First-principles data

[r2SCAN+U] CrTi2O6 (P-1): formation energy = -2.82 eV/atom
[HSE06 hybrid DFT] Al48ZrGe11O96 (C2/m): calculated band gap with spin-orbit coupling = 5.76 eV
[r2SCAN meta-GGA] ZnZrN2(100) slab (Pna2_1, No. 33): surface energy = 1.60 J/m2
[r2SCAN+rVV10] Na2Pb2S3 (R-3m), (01-18) surface: surface energy = 0.43 J/m2
[vdW-DF-cx] ErMn2Ge2 (I4/mmm, No. 139): density = 8.78 g/cm³, energy above competing phases = -24 meV/atom, states at Fermi level = 0.50 per eV per atom
[r2SCAN meta-GGA] TiTa4W3 (R3m, No. 160): density = 16.25 g/cm³, energy above competing phases = 54 meV/atom, cohesive energy = 7.58 eV/atom, states at Fermi level = 0.99 per eV per atom
[r2SCAN meta-GGA] Ta11Pt4 (P42/mnm): volume = 17.1 Å³/atom
[r2SCAN meta-GGA] Ti3RhN (Cmcm, No. 63): density = 6.47 g/cm³, energy above competing phases = -6 meV/atom, cohesive energy = 6.06 eV/atom, states at Fermi level = 0.40 per eV per atom